First-principles data

crystal & case & functional & remark & log10(k$_{f}$/s⁻¹) at 200 °C & log10(k$_{f}$/s⁻¹) at 300 °C & log10(k$_{f}$/s⁻¹) at 400 °C & 300 °C reverse rate constant per site at unit coverages, log10(k/s⁻¹) \\
\hline
N$_{2}$H$_{4}$* decomposition to 2 NH$_{2}$* on the acetylacetonate-covered Ru(10$\bar{1}$5) surface (1.8 ligands/nm²) & 1.69 nm² cell, acac: acetylacetonate & harmonic transition-state theory on optB88-vdW//rev-vdW-DF2 & the same calculation in rev-vdW-DF2 missed its lab check on clean surfaces' barriers & 10.2 & 10.7 & 11.2 & -7.9 \\